Calculated properties

Task: estimate the r²SCAN result for enargite-type copper(I) tetrathiophosphate.
Answer: formation energy -0.39 eV atom⁻¹

Task: estimate the PET-OMAD-S (machine-learned potential) result for WMo3 in R-3m.
Answer: formation energy 0.00 eV atom⁻¹